DFT results

At the r2SCAN level, Sc$_3$Ag$_2$In$_4$ (space group C2/m) shows an average Sc Bader charge of 1.39 e, an average Ag Bader charge of -0.89 e and an average In Bader charge of -0.60 e.